Calculated properties

| Formula | Symmetry | Case | Method | Remark | Result |
|---|---|---|---|---|---|
| Mo2 Si4 Ti1 Zr1 | Pmm2, orthorhombic | - | PET-OMAD-S (machine-learned potential) | - | energy of formation -0.42 eV/atom |
| KLiSO | P3m1 | - | SevenNet-0 (machine-learned potential) | without LO-TO splitting | top optical phonon 814 cm-1 |
| zirconium ditelluride | - | free-standing 2D crystal | HSEsol | doubtful: this k-mesh is coarse for a metal | work function 4.95 eV |
| WSeTe | P-6m2 | -0.75% biaxial strain in the (0001) plane | PBE+D3(BJ) | - | strain normal to the (0001) plane 0.320 % |
| Hf1 Pt1 S2 Se2 | P2/m, monoclinic | applied [001]–[010] shear of +3.38% | r2SCAN+rVV10 | - | energy relative to the unstrained cell 2.919 meV/atom; shear stress 1.245 GPa |
| Cd2 Mg1 S5 Zn2 | R3m, rhombohedral | - | PBE | - | volume 23.0 Å³/atom |
| CdZn2Te3 | P3m1 | - | PBEsol | - | volume 30.0 Å³/atom |
| ZrTaAlC | P-3m1 | on the lattice of TiTaAlC | r2SCAN | - | density of states within about 0.2 eV of the Fermi level 0.324 states/eV per atom |